{"formula": "3C-SiC", "sg": "F-43m", "case": "Te on C's site, charge +1, 1 unpaired electron, no free-carrier scattering", "xc": "HSE06 (partly with r²SCAN force constants) + T-matrix and Boltzmann transport", "remark": "the same calculation in r2SCAN missed its lab check on dopants that give free carriers; the defect's scattering is probably a little low; leaves out scattering by the defect's spin or reorientation; may not be converged in the phonon mesh", "κL at 300 K with 1 × 10¹⁷ defects/cm³ [W m⁻¹ K⁻¹]": 535, "lattice thermal conductivity at 300 K for a defect concentration of 1 × 10¹⁸ cm⁻³ [W m⁻¹ K⁻¹]": 499, "phonon thermal conductivity at 300 K and a defect density of 1 × 10¹⁹ cm⁻³ [W m⁻¹ K⁻¹]": 385, "κL at 300 K with 1 × 10²⁰ defects/cm³ [W m⁻¹ K⁻¹]": 182}
{"formula": "wurtzite AlN", "sg": "P63mc", "case": "interstitial Zn, neutral, 1e20 defects/cm³, averaged over directions", "xc": "HSE06 (partly with r²SCAN force constants) + T-matrix and Boltzmann transport", "remark": "the same calculation in r2SCAN missed its lab check", "LTC at 300 K with a 20 nm boundary MFP [W m⁻¹ K⁻¹]": 24.9, "LTC at 300 K with a 100 nm boundary MFP [W m⁻¹ K⁻¹]": 46.1, "LTC at 300 K with a 1000 nm boundary MFP [W m⁻¹ K⁻¹]": 69.0}
{"formula": "rhombohedral GaInO4Zn", "sg": "R3m", "case": "Ta_Zn, ordered structure, charge state +3, phonon-carrier scattering neglected, directionally averaged", "xc": "HSE06 (partly with r²SCAN force constants) + T-matrix and Boltzmann transport", "remark": "the same calculation in r2SCAN missed its lab check on dopants that give free carriers; the defect's scattering is probably a little low; the real, disordered material conducts heat much less well", "κL at 300 K with 1 × 10¹⁷ defects/cm³ [W m⁻¹ K⁻¹]": 25.4, "lattice thermal conductivity at 300 K for a defect concentration of 1 × 10¹⁸ cm⁻³ [W m⁻¹ K⁻¹]": 25.1, "phonon thermal conductivity at 300 K and a defect density of 1 × 10¹⁹ cm⁻³ [W m⁻¹ K⁻¹]": 23.3, "κL at 300 K with 1 × 10²⁰ defects/cm³ [W m⁻¹ K⁻¹]": 16.7, "kL (300 K, defect conc. 1e21 cm⁻³) [W m⁻¹ K⁻¹]": 8.35}
{"formula": "wurtzite GaN", "sg": "P6_3mc", "case": "S_N, charge state +1, free-carrier scattering neglected, directionally averaged", "xc": "r²SCAN + T-matrix and Boltzmann transport", "remark": "this method missed its lab check on dopants that give free carriers; the defect's scattering is probably a little low", "κL at 300 K with 1 × 10¹⁷ defects/cm³ [W m⁻¹ K⁻¹]": 240, "lattice thermal conductivity at 300 K for a defect concentration of 1 × 10¹⁸ cm⁻³ [W m⁻¹ K⁻¹]": 239, "phonon thermal conductivity at 300 K and a defect density of 1 × 10¹⁹ cm⁻³ [W m⁻¹ K⁻¹]": 225, "κL at 300 K with 1 × 10²⁰ defects/cm³ [W m⁻¹ K⁻¹]": 161, "kL (300 K, defect conc. 1e21 cm⁻³) [W m⁻¹ K⁻¹]": 78.4}